First-principles data

Compound	Case	Method	Remark	Result
atomic C adsorbed on Ni/Si-terminated NiSi(111) precovered with 8.6 CO per nm²	in-plane cell area 1.16 nm²	RPBE//rev-vdW-DF2	the same calculation in rev-vdW-DF2 missed its lab check on clean surfaces; the surface itself rearranges	formation energy ΔE$_{f}$ with respect to gaseous CH$_{4}$ and H$_{2}$ 2.31 eV; change in adsorption energy relative to the clean surface (positive = weaker binding) 0.04 eV
atomic O adsorbed on Si-terminated Mo3Si(110) precovered with 3.0 CO per nm²	1.35 nm² cell	rev-vdW-DF2	this method missed its lab check on clean surfaces	formation energy ΔE$_{f}$ with respect to gaseous H$_{2}$O and H$_{2}$ -0.76 eV; change in adsorption energy relative to the clean surface (positive = weaker binding) -0.09 eV
Cl-precovered Mo(321) (7.2 Cl per nm²) with adsorbed CH$_{2}$OH	in-plane cell area 1.11 nm²	r2SCAN+rVV10//rev-vdW-DF2	the same calculation in rev-vdW-DF2 missed its lab check on clean surfaces	ΔE$_{f}$ (vs. CH$_{4}$(g), H$_{2}$O(g), H$_{2}$(g)) 0.82 eV; change in adsorption energy relative to the clean surface (positive = weaker binding) 0.58 eV
O vacancy near the interface of HfO2/SiO2 on Si(001) (model 2)	3.1 Å into the amorphous HfO2 from interface 3, the second interface of SiO2 with HfO2, at a site bonded to 3 Hf, Fermi level at the VBM of Si, against O2 molecules	r2SCAN	one site in one model; a nearby site is lower; a lower state of another sort isn't counted; includes a wider rearrangement of the stack; not converged with the cell's size; a lower structure may be missing; not checked against measurements	ΔH$_{f}$ (q = +2) 4.70 eV
NH2 adsorbed on Rh(211) precovered with 1.7 acac per nm²	1.78 nm² cell, acac: acetylacetonate	r2SCAN+rVV10//rev-vdW-DF2	the same calculation in rev-vdW-DF2 missed its lab check on clean surfaces; the slab's lower magnetic state isn't used	formation energy ΔE$_{f}$ with respect to gaseous NH$_{3}$ and H$_{2}$ -1.01 eV
Al(CH3CH(CH2)CH3) adsorbed on Al-terminated Ni2Al3(10-11)	-	optB88-vdW//rev-vdW-DF2	the same calculation in rev-vdW-DF2 missed its lab check	E$_{f}$ [reference phases: Al(s), CH$_{4}$(g), H$_{2}$(g)] 1.54 eV
CH$_{3}$NCH on Al-terminated ZrAl$_{3}$(110) with the ZrAl₃-type (D0₂₃) structure	-	r2SCAN+rVV10//rev-vdW-DF2	the same calculation in rev-vdW-DF2 missed its lab check	ΔE$_{f}$ (vs. CH$_{4}$(g), NH$_{3}$(g), H$_{2}$(g)) 1.95 eV
O_i in a-In-Ga-O (In:Ga = 1:1)	site whose q = 0 optimized structure is a peroxide, cation distances 2.00 Å (Ga) and 2.16 Å (In) for one O, 2.22, 2.34 and 2.53 Å (all In) for the other, n-type limit with E$_{F}$ at the CBM, ½O$_{2}$ reservoir	HSE06	a learned potential made the glass; not checked against measurements, and a related check on crystals missed; one site in one model; includes a lasting rearrangement of the glass	charged-state formation energy (q = -2) -1.36 eV
Hf(CH3O)(MeCp)2(CH2) adsorbed on Hf/N-terminated HfN(100)	-	r2SCAN+rVV10//rev-vdW-DF2	the same calculation in rev-vdW-DF2 missed its lab check	reaction energy to form it from solid hafnium and gaseous CH$_{4}$, H$_{2}$O and H$_{2}$ 10.38 eV
CHOH/Ru(10-15) precovered with p-cymene at a density of 0.6 nm⁻²	1.69 nm² cell, cymene: p-cymene	optB88-vdW//rev-vdW-DF2	the same calculation in rev-vdW-DF2 missed its lab check on clean surfaces; the search may have missed a lower arrangement of the layer	ΔE$_{f}$ (vs. CH$_{4}$(g), H$_{2}$O(g), H$_{2}$(g)) 0.79 eV
Hf on Si's site near the interface of monoclinic HfO2(001) on amorphous SiO2	1.6 Å into the amorphous SiO2 from interface 2, at a site bonded to 4 O, Fermi level at the VBM of monoclinic HfO2, against hcp Hf and Si	r2SCAN	one site in one model; not checked against measurements	ΔH$_{f}$ (q = 0) -0.14 eV
Ga vacancy near the interface of an Al$_{2}$SiO$_{5}$ layer on a GaN(0001) substrate	4.1 Å into the GaN from interface 2, the N face, (000-1), of GaN against Al2SiO5, at a site bonded to 4 N, Fermi level at the VBM of GaN, against α-Ga	HISS	one site in one model; includes a wider rearrangement of the stack; an unsure charge correction; a hybrid's energy for a metal is a doubtful reference; not checked against measurements	ΔH$_{f}$ (q = +4) 2.94 eV
an O vacancy near the interface of SiO2 on the polar faces of Al0.25Ga0.75N	2.7 Å into the amorphous SiO2 from interface 2, the N face, (000-1), of Al0.25Ga0.75N against SiO2, at a site bonded to 2 Si, Fermi level at the VBM of Al0.25Ga0.75N, against O2 molecules	HSE06	one site in one model; not converged with the cell's size; not checked against measurements	ΔH$_{f}$ (q = +1) 3.13 eV
missing As atom near the interface of Al$_{2}$O$_{3}$ on In$_{0.5}$Ga$_{0.5}$As(001) terminated by cations	7.9 Å into the In0.5Ga0.5As from interface 1, the upper cation-terminated (001) face of In0.5Ga0.5As against Al2O3, at a site bonded to 2 Ga + 2 In, Fermi level at the VBM of In0.5Ga0.5As, against grey As	r2SCAN	one site in one model; not checked against measurements	ΔH$_{f}$ (q = +1) 2.39 eV; ΔH$_{f}$ (q = 0) 2.88 eV; ΔH$_{f}$ (q = -2) 4.20 eV
V_O near the interface of orthorhombic Hf$_{0.5}$Zr$_{0.5}$O$_{2}$ with its (100) face on amorphous Al$_{2}$O$_{3}$	4.2 Å into the amorphous Al2O3 from interface 1, at a site bonded to 3 Al, Fermi level at the VBM of orthorhombic Hf0.5Zr0.5O2, against O2 molecules	HSE06	one site in one model; not checked against measurements	ΔH$_{f}$ (q = +1) 2.94 eV; ΔH$_{f}$ (q = 0) 6.55 eV
CH$_{3}$CH(CH$_{3}$)NC(CH$_{3}$)N on Al/Cu-terminated θ-CuAl$_{2}$(101)	-	r2SCAN+rVV10//rev-vdW-DF2	the same calculation in rev-vdW-DF2 missed its lab check	ΔE$_{f}$ (vs. CH$_{4}$(g), NH$_{3}$(g), H$_{2}$(g)) 3.61 eV
interstitial H in the Si$_{3}$N$_{4}$/Si(111) interface region	0.8 Å deep into amorphous Si$_{3}$N$_{4}$ (interface 2), Q = +1 bonded to 1 N, Q = -1 bonded to 1 Si, Fermi level at the Si valence band maximum, with respect to H$_{2}$ molecules	HSE06	one site in one model; the H stays a proton, with its electrons on the stack's own atoms; not checked against measurements	ΔH$_{f}$ (q = 0) 0.45 eV
C2H5 adsorbed on Al-terminated Al3Ta(110) precovered with 4.3 C2H5 per nm²	in-plane cell area 1.4 nm²	optB88-vdW//rev-vdW-DF2	the same calculation in rev-vdW-DF2 missed its lab check on clean surfaces	formation energy ΔE$_{f}$ with respect to gaseous CH$_{4}$ and H$_{2}$ 1.34 eV; change in adsorption energy relative to the clean surface (positive = weaker binding) 0.41 eV
TiCp2 adsorbed on Si/Ti-terminated Ti5Si3(0001)	-	rev-vdW-DF2	this method missed its lab check; the program warned about an electronic state	E$_{f}$ [reference phases: Ti(s), CH$_{4}$(g), H$_{2}$(g)] 7.14 eV
an O vacancy near the interface of amorphous Al2O3 on bixbyite In2O3(001)	4.0 Å into the amorphous Al2O3 from interface 1, at a site bonded to 3 Al, Fermi level at the VBM of bixbyite In2O3, against O2 molecules	r2SCAN	one site in one model; not checked against measurements	ΔH$_{f}$ (q = +1) 3.63 eV; ΔH$_{f}$ (q = 0) 6.01 eV
atomic C adsorbed on Ru/Si-terminated CsCl-type RuSi(110) precovered with 6.2 CO per nm²	in-plane cell area 0.97 nm²	RPBE//rev-vdW-DF2	the same calculation in rev-vdW-DF2 missed its lab check on clean surfaces	formation energy ΔE$_{f}$ with respect to gaseous CH$_{4}$ and H$_{2}$ 2.72 eV; change in adsorption energy relative to the clean surface (positive = weaker binding) -0.01 eV
Si vacancy (V_Si) near the SiO$_{2}$/4H-SiC(1-100) interface	0.2 Å into the 4H-SiC from interface 2, at a site bonded to 3 C + 1 O, Fermi level at the VBM of 4H-SiC, against Si	HSE06	one site in one model; a broken-symmetry spin state; not checked against measurements	ΔH$_{f}$ (q = -1) 10.45 eV
nitrogen adatom on chlorine-precovered iridium (111) (7.8 × 10¹⁴ Cl atoms/cm²)	in-plane cell area 1.03 nm²	RPBE//rev-vdW-DF2	the same calculation in rev-vdW-DF2 missed its lab check on clean surfaces; the layer rearranges into a higher form than its reference, and a lower one may exist; the search may have missed a lower arrangement of the layer	formation energy ΔE$_{f}$ with respect to gaseous NH$_{3}$ and H$_{2}$ 2.13 eV; change in adsorption energy relative to the clean surface (positive = weaker binding) 1.22 eV
interstitial N atom in the vicinity of the SiO$_{2}$/Si$_{3}$N$_{4}$ interface	1.7 Å into the amorphous SiO2 from interface 1, bonded to 3 Si at charge +1, bonded to 2 Si at charge -3, Fermi level at the VBM of amorphous Si3N4, against N2 molecules	r2SCAN	one site in one model; includes a wider rearrangement of the stack; the defect moves or rebonds away from this site; not converged with the cell's size; not checked against measurements	ΔH$_{f}$ (q = 0) 3.97 eV